Calculated properties

Task: estimate the r2SCAN, from the Fermi surface result for Sr21La6O26 [#139].
Answer: directionally averaged Drude plasma energy 2.34 eV